Crystal	Space group	Case	Method	Remark	Result
a-In–Ga–Zn–O with cation ratio In:Ga:Zn = 2:2:1	-	O atom (bonded to 1 In, 1 Ga and 1 Zn; 2.23 Å from the defect) at interstitial H (charge +1; as a hydroxyl; nearest metals Ga at 2.4 Å, In at 2.6 Å, In at 2.7 Å, In at 3.0 Å and Ga at 3.3 Å)	r2SCAN meta-GGA	not checked against measurements; a learned potential made the glass; includes a lasting rearrangement of the glass; without the cell's charged background, about 0.2 eV higher per unit of positive charge; with the core hole its sign may differ	initial-state O 1s binding-energy shift (relative to its element's mean in the defect-free film) -0.04 eV; initial-state O 1s binding-energy shift (relative to the same atom without the defect) 0.00 eV
Na single atom + V_S(top) + V_S(bottom), nearest pair, in free-standing 1T-TiS2 monolayer	-	activated state for permeation through the membrane	r2SCAN+rVV10	-	deformation energy of the sheet 1.91 eV
clean Cu(111) surface	-	reaction [C6H13S]* + HfCp(NMe2)3 → NMe2* + [C6H13S]Hf(C5H5)(NMe2)2 (HfCp(NMe2)3 = (cyclopentadienyl)tris(dimethylamido)hafnium) at a full inhibitor layer of hexanethiol (bound by HexSH → C6H13S* + ½ H2; 6.1 per nm²), 1.48 nm² surface unit cell	rev-vdW-DF2//r2SCAN+rVV10	not checked against measurements; a structure isn't fully relaxed; a surface atom is drawn up, over an unknown barrier; from a constrained structure, not a true saddle	transition-state energy (relative to the separated reactants) 3.04 eV; activation barrier (from the adsorbed state) 3.46 eV
the reaction cyclo[CH(Si)CHCHCHCH]* → (Cp)* + Si* on Si-terminated C49-TiSi2(021) (axes a < c < b)	-	-	harmonic transition-state theory on r2SCAN+rVV10//rev-vdW-DF2	the same calculation in rev-vdW-DF2 missed its lab check on barriers	log10 of the forward rate constant in s⁻¹ (200 °C) 5.9; log10 of the forward rate constant in s⁻¹ (300 °C) 7.0; log10 of the forward rate constant in s⁻¹ (400 °C) 7.8; log10 of the backward rate constant in s⁻¹ (300 °C, per site at unit coverages) 7.9
substitutional defect Te_S in an unsupported 1T-SnS2 sheet one monolayer thick	-	-	rev-vdW-DF2	one charge is never the lowest in HSE06 (negative U); such values missed their lab check	transition level above valence band (+2/+1) -0.15 eV; transition level below conduction band (+2/+1) 1.64 eV; transition level relative to the vacuum level (+2/+1) -7.10 eV; transition level above valence band (+1/0) -0.08 eV; transition level below conduction band (+1/0) 1.57 eV; transition level relative to the vacuum level (+1/0) -7.03 eV
polar o-Hf0.5Zr0.5O2 with 12.5% of the cations replaced by Te	-	stress-free, one Hf14Zr14Te4O64 SQS, monodomain, 1 = long axis, 3 = polarization direction with fluorite as the nonpolar reference	r2SCAN+rVV10	functionals disagree widely	clamped-ion piezoelectric constant e33 0.64 C/m²; internal-strain part of the piezoelectric constant e33 -1.42 C/m²
alpha-GaN	-	vacancy–As defect pair (V_N–As_N), charge 0, spin 1/2, about Cs symmetry, nucleus: Ga with 3 N at 1.95 to 1.97 Å and 1 Ga at 2.61 Å, 3.21 Å from the atom with the most spin	r2SCAN on HSE06 geometries	-	quadrupole coupling eQVzz/h of ⁶⁹Ga 20.2 MHz; net spin on the atom (in its Voronoi cell) 0.095 electrons
surface step MoI4* + H* ⟶ MoI3* + HI* on Mo5Si3(110) terminated by Si	-	-	optB88-vdW//rev-vdW-DF2	this method puts whole depositions too far uphill	reaction energy (each species adsorbed separately) -0.19 eV
breakdown of CH2NH already adsorbed on Al/Rh-terminated RhAl(110) into CH2* and NH*	-	-	harmonic transition-state theory on optB88-vdW//rev-vdW-DF2	the same calculation in rev-vdW-DF2 missed its lab check on barriers	log10 of the forward rate constant in s⁻¹ (200 °C) 4.0; log10 of the forward rate constant in s⁻¹ (300 °C) 5.6; log10 of the forward rate constant in s⁻¹ (400 °C) 6.8; log10 of the backward rate constant in s⁻¹ (300 °C, per site at unit coverages) 4.1; log10 of the reaction probability per collision from the gas (300 °C) -1.0
dissociative attachment process e + SiF3I → I + SiF3⁻ in the gas phase	-	-	r2SCAN-D4//ωB97X-D3(BJ)	not checked against measurements	thermochemical threshold energy at 0 K 1.14 eV
SiO2/4H-SiC stack with (0001) and (000-1) interfaces (model 4)	-	C atom (bonded to 1 H at 1.11 Å and 3 Si at 1.82 to 1.86 Å; bonded to the added H; 1.4 Å into the 4H-SiC from the interface at the Si face (0001) of 4H-SiC) at a regular C-C bond with added H (charge 0; spin moment 1 μB; 1.0 Å into the 4H-SiC from the interface at the Si face (0001) of 4H-SiC) in a stack	HSE06 ΔSCF	atoms' shifts narrowly missed their lab check; one small model of the interface; the mean of any spin-split line; the passivant doesn't stay bonded at the defect; the named bond stays whole, and another breaks	core-level C 1s binding-energy shift (relative to the mean line inside the 4H-SiC without the defect) -0.38 eV
carbon as an interstitial impurity at the asymmetric 35.4° Σ27 boundary (1 -4 1)∥(-11 -4 5) of bcc molybdenum	-	67 sites prescreened with a machine-learned potential, this one at rank 2 from the most stable, 0.79 solute atoms per square nanometre	DFT (PBEsol)	not checked against measurements; the solute changed the boundary's structure	segregation energy from its most stable site in bulk Mo (negative if bound) -2.63 eV
CH2CHCH2 adlayer on Si-terminated MnP-type RhSi(011) (b < a < c)	-	1.58 nm² surface supercell	r2SCAN+rVV10//rev-vdW-DF2	not checked against measurements	mean formation energy per adsorbate (0.6 per nm², against CH4(g) and H2(g)) 2.38 eV; mean formation energy per adsorbate (1.9 per nm², against CH4(g) and H2(g)) 2.44 eV; mean formation energy per adsorbate (2.5 per nm², against CH4(g) and H2(g)) 2.47 eV; mean formation energy per adsorbate (3.8 per nm², against CH4(g) and H2(g)) 2.61 eV; mean formation energy per adsorbate (4.4 per nm², against CH4(g) and H2(g)) 2.66 eV; mean formation energy per adsorbate (5.1 per nm², against CH4(g) and H2(g)) 2.78 eV
Y-doped wurtzite AlN with Y on 8.33% of cation sites	-	zero stress, one Al44Y4N48 special quasirandom structure (SQS), single-domain	r2SCAN meta-GGA	the same calculation in r2SCAN+rVV10 missed its lab check	piezoelectric constant d33 7.1 pm/V; piezoelectric constant d31 -2.9 pm/V; piezoelectric constant d15 -3.0 pm/V; piezoelectric constant d33,f of a clamped film (along c) 5.05 pm/V
Gd-doped wurtzite Al0.75Sc0.25N with Gd on 8.33% of cation sites	-	zero stress, one Al32Sc12Gd4N48 special quasirandom structure (SQS), single-domain	r2SCAN meta-GGA	not checked against measurements	elastic constant C11 288 GPa; elastic constant C12 143 GPa; elastic constant C13 124 GPa; elastic constant C33 229 GPa; elastic constant C44 93 GPa
Ga1 In1 O4 Zn1	P2/m	Cr on the Ga site (Cr_Ga), Ga and Zn ordered in rows, charge +2, spin 1/2, about Cs symmetry, nucleus: Cr with 5 O at 1.63 to 2.15 Å, part of the defect and with the most spin	PBEsol on HSE06 geometries	not checked against measurements	quadrupole coupling eQVzz/h of ⁵³Cr -26.0 MHz